Calculated properties

GGA-PBEsol run on CoRhF6 in R-3, (11-20) surface, 7.4 Å film finished: net spin moment = 0.50 μB per atom
GGA-PBEsol run on HgTi, slab cut parallel to the (101) plane, about 14 Å thick, with Pd for the outermost Hg (remark: doubtful) finished: net spin moment = 0.14 μB per atom
HSE run on Fe2Co3Ni2 in C2/m, (100) surface, 11.5 Å film finished: net spin moment = 1.93 μB per atom
r²SCAN run on cubic VCa₆S₈ in Fm3̄m, #225 finished: net spin moment = 0.07 μB per atom
GGA-PBEsol run on orthorhombic Ni₃Fe₂Mn₅ (110) surface in Cmmm, #65, 9.3 Å film (remark: doubtful) finished: net spin moment = 1.76 μB per atom
r²SCAN run on hexagonal Ni₅Cr (101̄0) surface in P6̄2m, #189, 14.7 Å film finished: net spin moment = 1.02 μB per atom
WC run on cubic Fe₃MnTe₄ in P4̄3m, #215 (remark: not the ground state) finished: net spin moment = 0.95 μB per atom
HISS run on Li2ReBr6 in P-31m, sheet, 1 layer (remark: not the ground state) finished: net spin moment = 0.33 μB per atom
PBEsol+SOC run on Mn3Ni in I4/mmm (remark: doubtful) finished: net spin moment = 0.32 μB per atom
r²SCAN run on MnRu5Ga4 in P4/mmm finished: net spin moment = 0.19 μB per atom
r²SCAN run on rhombohedral VHfCr₂N₄ (112̄0) surface in R3m, #160, 4.5 Å film (remark: doubtful) finished: net spin moment = 0.71 μB per atom
optPBE-vdW run on orthorhombic AlPtCo₅W in Amm2, #38 finished: net spin moment = 0.46 μB per atom